{"compound": "Li2InSn", "space_group": "P63/mmc, hexagonal", "system": "at 2 GPa", "method": "WC", "density of states N(E) averaged over approximately EF ± 0.2 eV [states/eV per atom]": 0.514}
{"compound": "Ba3PBi", "space_group": "P-6m2, hexagonal", "method": "PBE", "volume [Å³ per atom]": 49.8}
{"compound": "Ir2GaSb", "space_group": "P-6m2, hexagonal", "method": "PBE", "density of states N(E) averaged over approximately EF ± 0.2 eV [states/eV per atom]": 0.399, "mean Fermi speed [10⁵ m/s]": 7.287, "GH [GPa]": 60.18, "E_VRH [GPa]": 160.9, "elastic stiffness c11 [GPa]": 201.4, "elastic stiffness c12 [GPa]": 137.9}
{"compound": "WMoSe2Te2", "space_group": "P-6m2, hexagonal", "system": "ε_biax = -0.5% in the (0001) plane", "method": "PBE+D3(BJ)", "remark": "doubtful", "static dielectric constant ε0": 17.5}
{"compound": "PbSi5C6", "space_group": "Cm", "method": "PBEsol", "a [Å]": 16.60, "unit-cell edge length b [Å]": 3.179, "cell parameter along the c axis [Å]": 5.523, "calculated density [g/cm³]": 5.071, "average nearest-neighbor distance [Å]": 1.902, "interaxial angle β in the conventional cell [deg]": 109.4}
{"compound": "Mn3Ge", "space_group": "Pm-3n", "method": "PBEsol", "a [Å]": 4.470, "calculated density [g/cm³]": 8.827, "average nearest-neighbor distance [Å]": 2.301, "shortest bond length from Mn to its first coordination sphere [Å]": 2.235, "distance from manganese to the furthest atom in its first coordination sphere [Å]": 2.737}
{"compound": "SnC7", "space_group": "P-43m, cubic", "method": "PBEsol", "formation energy [eV/atom]": 1.30}
{"compound": "In2GaPAs2", "space_group": "Cm, monoclinic", "method": "HSE06+D4", "theoretical band gap [eV]": 0.99}
{"compound": "ScIn3O6", "space_group": "R3", "system": "+0.8% biaxial strain in the (0001) plane", "method": "PBE", "a [Å]": 5.553, "cell parameter along the c axis [Å]": 14.56, "calculated density [g/cm³]": 6.219, "average nearest-neighbor distance [Å]": 2.131, "shortest bond length from Sc to its first coordination sphere [Å]": 2.094, "distance from scandium to the furthest atom in its first coordination sphere [Å]": 2.213}
{"compound": "ThPt2Si2", "space_group": "I4/mmm, tetragonal", "method": "PBEsol", "formation energy [eV/atom]": -1.07}
{"compound": "Fe", "space_group": "I4/mmm, tetragonal", "method": "LAK", "total magnetic moment per atom [μ_B/atom]": 0.00, "experiment": "Fe (bct, I4/mmm): saturation moment per atom = 2.2 μB (40 K, 0.8 nm film on MgO(001), Au capped, polarised neutron reflection)"}
{"compound": "CuCrTiTe4", "space_group": "Ima2, orthorhombic", "method": "MACE-MPA-0 (machine-learned potential)", "remark": "doubtful", "formation energy [eV/atom]": -0.40}